| compound | space group | system | functional | remark | result |
|---|---|---|---|---|---|
| Ag6CuF12 | R-3 | - | r2SCAN, with independent particles | - | thin-film extinction coefficient (k) at λ = 248 nm 0.36; real part of the film's complex refractive index at 248 nm 1.40 |
| HfZrO4 | P21 | - | Boltzmann equation in r2SCAN | - | proportion of κL due to wave-like phonon tunnelling at 300 K (Boltzmann equation, r2SCAN) 5.00 %; max-to-min anisotropy ratio of the phonon thermal conductivity at 300 K from r²SCAN BTE calculations 1.30; worst-direction phonon thermal conductivity kph at 300 K (Boltzmann transport, r2SCAN) 7.79 W/m-K; r2SCAN average phonon linewidth-to-frequency ratio at 300 K 1.8 %; r2SCAN direction-averaged lattice thermal conductivity κL at 300 K 8.82 W/m-K |
| TmSbO4 | P-1 | - | HSE06 | 4f levels left out | computed VBM–CBM gap 4.3 eV |
| Sc2SbTe | P63/mmc | - | r2SCAN+rVV10 | - | mass per unit volume 5.58 g/cm3; E_compound − E_competing phases -15 meV per atom; cohesive energy per atom 4.72 eV/atom; total density of states (TDOS) at EF 0.61 per eV per atom |
| SrZnSb2 | Pnma | (410) surface | r2SCAN+rVV10 | - | work function φ 3.8 eV |
| CaMg2F6 | P42/mnm | - | G0W0 from r2SCAN | - | computed Eg^dir (G0W0+SOC) 11.99 eV; computed offset of the smallest direct gap above the band gap in G0W0 with SOC 0.00 eV |
| Ni2In3 | P-3m1 | - | isotropic Eliashberg theory in r2SCAN | - | r2SCAN-based isotropic Migdal–Eliashberg critical temperature corrected for spin-orbit interaction where applicable 0.0 K |
| MnGaGe | P4/nmm | - | r2SCAN | - | computed VBM–CBM gap 0.0 eV |
| Sc5SiS4 (310) | I4/m | - | r2SCAN | - | work function φ 3.1 eV |
| LaSbTe | Pnma | - | HSE06 | - | computed VBM–CBM gap 0.4 eV |
| Fe5Ir4 | I4/mmm | - | r2SCAN, with independent particles | - | thin-film extinction coefficient (k) at λ = 193 nm 1.94; real part of the film's complex refractive index at 193 nm 1.18; thickness for OD 3 at 193 nm 57 nm |
| TbWC2 | Pnma | - | r2SCAN, from the optical spectrum | - | intraband plasma frequency 3.20 eV |
| ordered Mg0.5Hg0.5GeP2 (001) | I-4 | - | r2SCAN+rVV10 | may be polar | surface formation energy 0.9 J/m2 |
| ordered Cd0.2Zn0.8O (10-10) | P3m1 | - | r2SCAN | - | surface formation energy 1.0 J/m2 |
| GeSiS4 | I-4 | - | r2SCANh | - | net magnetization 0.0 μ_B/atom |
| Nb2N | P-3m1 | - | r2SCAN with the coupling to phonons | - | linear specific heat coefficient at the r2SCAN level 4.35 mJ/(mol K²) |
| BiNiO4 | I41md | - | r2SCAN+U | - | V/N 12 Å³/atom |
| Li3Pd4Sn11 | Amm2 | - | phonons alone in r2SCAN, at 300 K | - | electronic mean free path ℓ at T = 300 K calculated with r²SCAN 6.5 nm |
| Mg2HgTe3 | Imm2 | temperature: 300, mass of: Hg, mass: 24.3 | Boltzmann equation in r2SCAN+rVV10, with Hg's mass set to 24.3 | - | relative coherence contribution to the lattice thermal conductivity at 300 K (BTE, r2SCAN, one element's mass changed) 2.69 %; relative weight of four-phonon processes in the scattering of heat-conducting phonons at 300 K after changing the mass of one atomic species (r2SCAN Boltzmann transport) 31.0 %; mean free path Λ50 at which the normalized cumulative κ_lat reaches 0.5 (r²SCAN BTE, one element's mass modified, T = 300 K) 102.2 nm; a-axis lattice thermal conductivity κ_lat at 300 K with mass substitution on one element (r2SCAN, phonon BTE) 4.43 W/m-K; κl,b (300 K, BTE, r2SCAN, mass substitution on one element) 3.38 W/m-K; c-axis lattice thermal conductivity at 300 K from the Boltzmann transport equation in r2SCAN with the atomic mass of one element altered 3.69 W/m-K |
| GeNb2O6 | C2/c | - | G0W0 from r2SCAN, with spin-orbit coupling where it matters, at 300 K | - | m*_DOS (electrons, G0W0) 4.02 mₑ |
| RbLaS4 | P4/nbm | temperature: 900, bands: hse06, carriers: holes, doping: 19 | AMSET without the carriers' screening of phonons (r2SCAN's bands fitted to HSE06's, with spin-orbit coupling) | - | p-type Seebeck coefficient S (10¹⁹ cm⁻³, 900 K, AMSET) 423 uV/K; maximum p-type power factor at 900 K from AMSET 4.4 μW/(cm K²); AMSET best-axis power factor S²σ at optimal hole doping at 900 K 6.6 μW/(cm K²); p-type power factor anisotropy at 900 K (AMSET, best-axis peak over worst-axis value at the same doping) 424.5; maximum p-type thermoelectric figure of merit at 900 K (assumed κL) 0.35 |
| TaPd9Sn2 | P4/mmm | - | r2SCAN | - | G 71 GPa; Young's modulus (Y) 188 GPa |
| ThSbN | C2/m | - | r2SCAN+rVV10 | - | mass per unit volume 8.85 g/cm3; E_compound − E_competing phases -5 meV per atom; cohesive energy per atom 6.14 eV/atom; total density of states (TDOS) at EF 0.06 per eV per atom |
| Cd2Sn2As3P | C2 | - | Boltzmann equation in the hybrid HSE06 | - | relative weight of the Wigner coherence term in κ_lat at 300 K (BTE with the HSE06 hybrid functional) 0.63 %; mean relative phonon linewidth at 300 K (HSE06) 1.3 % |